Simulation summary

[DFT-PBEsol] Sb₂SeO₆ (space group No. 68): CBM effective mass = 0.53 m₀
[DFT-PBEsol] Hf₂Ag₂ZnF₁₄ (space group No. 12), 2.5 GPa: CBM effective mass = 1.45 m₀
[DFT-r2SCAN] BaPbHf₂O₆ (space group No. 225): CBM effective mass = 0.38 m₀
[LAK] CsRb2Ag3As2 (space group R-3m), -1.5% biaxial strain in the (0001) plane: CBM effective mass = 0.33 m₀
[SCAN] Ca₂SbI (space group No. 156): CBM effective mass = 0.69 m₀
[DFT-PBEsol] TlCdCrF₆ (space group No. 149): CBM effective mass = 1.62 m₀
[DFT-HSE06] ScGaB₂O₆ (space group No. 148), with the lattice vectors of LuScB₂O₆: CBM effective mass = 1.62 m₀
[mBEEF] wurtzite CdS, ε_[11̄00] = -0.5%, uniaxial: CBM effective mass = 0.18 m₀ [experimental value: unstrained CdS (wurtzite, P63mc): electron mass = 0.205 m_e (single crystal, exciton magneto-absorption)]
[GLLB-SC] YHCl₂ (space group No. 194), ε_[11̄00] = -0.5%, uniaxial: CBM effective mass = 1.69 m₀
[vdW-DF-C09] InSe, sheet, uniaxial Δa/a0 = +1.6%, with a the shortest lattice vector: CBM effective mass = 0.18 m₀
[rSCAN] Ba₄CuAuBi₂ (space group No. 123): CBM effective mass = 0.16 m₀
[GLLB-SC] 3C-SiC, biaxially strained by -1% in the (111) plane: CBM effective mass = 0.30 m₀ [experimental value: unstrained SiC (3C, F-43m): electron mass = 0.32 m_e (conductivity)]
[DFT-PBEsol] LiGeBiS₃ (space group No. 156): CBM effective mass = 0.29 m₀
[r²SCAN+D3(BJ)] AsCl₅ (space group No. 12), 1 GPa: CBM effective mass = 0.49 m₀
[DFT (LDA)] Cs₂LiInCl₆ (space group No. 225): CBM effective mass = 0.47 m₀
[rev-vdW-DF2] Pb₂Sn₆Se₇S (space group No. 8), (010) in-plane biaxial strain of +2%, no out-of-plane cell relaxation: CBM effective mass = 0.23 m₀
[GAM] NiN₄H₆O₄ (space group No. 12), 6 GPa: CBM effective mass = 1.40 m₀
[HSE06+D3] C₇H₄Cl₂O (space group No. 4), (001) in-plane biaxial strain of +3%, no out-of-plane cell relaxation: CBM effective mass = 3.83 m₀
[DFT-r2SCAN] PbCd2SeTe2 (space group P3m1) (remark: doubtful): CBM effective mass = 0.23 m₀
[HSE06+D3] C₃H₉ClSn (space group No. 11): CBM effective mass = 0.56 m₀
[DFT-HSE06] Rb₃TcO₄ (space group No. 121), ε_[100] = -1%, uniaxial: CBM effective mass = 1.45 m₀
[DFT-HSE06] α-B (space group R-3m), +1.6% uniaxial strain along [11-20] (remark: doubtful): CBM effective mass = 0.65 m₀ [experimental value: unstrained B (β-rhombohedral, R-3m): electron mass = 4.5 m_e]
[DFT-PBEsol] scheelite-type KTcO₄ (space group No. 88), biaxially strained by -1.6% in the (001) plane: CBM effective mass = 2.49 m₀
[DFT-HSE06] AgInCdSiSe₄ (space group No. 82): CBM effective mass = 0.40 m₀